Computed values

According to r2SCAN, α-niobium dioxide has an electrons per atom (filled shells, Nb 4d) of 2.8, a band centre from the valence band top (filled shells, Nb 4d) of -4.47 eV, an electrons per atom (filled shells, O 2p) of 4.9 and a band centre from the valence band top (filled shells, O 2p) of -5.02 eV.

At the r2SCAN level, Ag5 Ba2 Lu1 S6 in C2/m shows an electron density of states mass of 0.57 m_e, an effective density of conduction states at 300 K of 1.1e+19 per cm³, a distance to the next conduction band of 0.58 eV, a hole mass of 1.0 m_e, a hole density of states mass of 1.1 m_e and an effective density of valence states at 300 K of 2.9e+19 per cm³.

At the r²SCAN+U level, Li2NpF8 in I4/mmm shows an electrons per atom (filled shells, Np 6d) of 1.3, a band centre from the valence band top (filled shells, Np 6d) of -3.94 eV, an electrons per atom (filled shells, Np 5f) of 3.3, a band centre from the valence band top (filled shells, Np 5f) of -2.13 eV, an electrons per atom (filled shells, F 2p) of 5.4 and a band centre from the valence band top (filled shells, F 2p) of -2.43 eV.

At the r²SCAN+U level, CuIn2PuO8 in P-1 shows a sizes of spin moments (with spin-orbit coupling, Pu) of 0.94 μB.

According to r2SCAN, Ba1 Pd3 Si2 in C2/m has an energy of formation of -0.69 eV per atom.

At the r2SCAN level, Ag2 Cu1 La3 in Cmmm shows a volume of 26.5 Å³ per atom.

At the r2SCAN level, Ag2 Ca1 Ga3 in P6/mmm shows a plasma frequency of 6.22 eV, a rms Fermi velocity of 10.5 ×10⁵ m/s, a resistivity times mean free path of 13.8 ×10⁻¹⁶ Ω m², a lowest plasma frequency of 6.19 eV, a highest plasma frequency of 6.29 eV and a resistivity times mean free path along best axis of 13.2 ×10⁻¹⁶ Ω m².

According to r²SCAN+U, O6 Sc3 Ti1 in P-1 has a bulk over shear modulus of 2.71, a longitudinal sound speed of 8.35 km/s, a transverse sound speed of 4.16 km/s, a mean sound speed of 4.66 km/s, a Debye temperature of 612 K and a minimum lattice thermal conductivity of 1.8 W/(m K).